DFT results

InSe (indium(II) selenide) [C2/m] ((100) biaxial strain, ε_∥ = +1.5%, ε_⊥ = 0) was studied in HSE06+D3, where its lowest optical phonon at the zone centre (negative if imaginary) equals 67.72 cm⁻¹.
Within PBEsol, Co2 Cu2 Ni1 Pt1 [P4/mmm] is found to have a lowest optical phonon at the zone centre (negative if imaginary) of 88.59 cm⁻¹.
NiB [Cmcm] (+4.5% shear strain between [010] and [100]) was studied in HSE03, where its lowest optical phonon at the zone centre (negative if imaginary) equals 202.2 cm⁻¹.
In experiments on unstrained SiO2 (amorphous), the electronic permittivity is 2.15 (high-frequency dielectric constant). In experiments on unstrained SiO2 (coesite, C2/c), the refractive index is 1.59 (at 589 nm, mean index). coesite (SiO2) [C2/c] (+2.4% biaxial strain in the (100) plane, other dimensions held) was studied in PBEsol, where its lowest optical phonon at the zone centre (negative if imaginary) equals 76.51 cm⁻¹, its mean electronic relative permittivity equals 2.641 and its long-wavelength refractive index (mean over directions) equals 1.625.
Within r2SCAN, BaNiSn3 [I4mm] (-2% biaxial strain in the (001) plane) is found to have a lowest optical phonon at the zone centre (negative if imaginary) of 77.84 cm⁻¹.
Within rVV10, VO₂ (vanadium(IV) oxide) [P6₃/mmc] is found to have a lowest optical phonon at the zone centre (negative if imaginary) of 31.77 cm⁻¹.
ordered GaP₀.₂As₀.₂Sb₀.₆ [R3m] (under uniaxial strain of +1.5% in the [11-20] direction) was studied in r2SCAN, where its lowest optical phonon at the zone centre (negative if imaginary) equals 37.24 cm⁻¹.
Within r2SCAN, N1 Ta1 Ti1 [P4/nmm] is found to have a lowest optical phonon at the zone centre (negative if imaginary) of 106.3 cm⁻¹.
Within PBEsol, Si5 Sn1 [I-4m2] (under uniaxial strain of +3.6% in the [110] direction) is found to have a lowest optical phonon at the zone centre (negative if imaginary) of 82.63 cm⁻¹, a mean lattice thermal conductivity at 300 K of 36.48 W/(m K), a lattice thermal conductivity across the c axis at 300 K of 43.14 W/(m K) and a mean lattice thermal conductivity at 300 K with a single isotope of each element of 39.41 W/(m K).
Within PBEsol, Ag1 In1 Se3 Zr1 [P2₁/m] is found to have a lowest optical phonon at the zone centre (negative if imaginary) of 35.62 cm⁻¹.
ordered AlP₀.₆Sb₀.₄ [I-4m2] was studied in r2SCAN, where its lowest optical phonon at the zone centre (negative if imaginary) equals 59.48 cm⁻¹, its mean lattice thermal conductivity at 300 K equals 25.87 W/(m K), its lattice thermal conductivity across the c axis at 300 K equals 32.51 W/(m K) and its mean lattice thermal conductivity at 300 K with a single isotope of each element equals 26.15 W/(m K).
Within PBEsol, NaNO₂ (sodium nitrite) [Imm2] (at a pressure of 2.5 GPa) is found to have a lowest optical phonon at the zone centre (negative if imaginary) of 151.3 cm⁻¹.